Crystal & System & Method & Remark & log10 of the mass-transfer surface diffusivity δs·Ds in cm^3/s across [-110] at 100 °C, stoichiometric composition & log10 of the mass-transfer surface diffusivity δs·Ds in cm^3/s across [-110] at 300 °C, stoichiometric composition & log10 of the mass-transfer surface diffusivity δs·Ds in cm^3/s across [-110] at 400 °C, stoichiometric composition \\
\hline
vacancy on the Si sublattice at the Mo/Si-terminated (110) facet of MoSi2 (C11b) & ideal truncation of the bulk crystal & RPBE + transition-state theory with r2SCAN vibrations & the same calculation in r2SCAN missed its lab check on pure metals' adatoms; this ideal face wouldn't be stable in equilibrium; may not be converged with the cell's size & -31.7 & -24.3 & -22.2 \\